AlGeTi4 in I422, tetragonal; PBEsol; lowest zone-center optical phonon frequency (negative if imaginary) 89.44 cm-1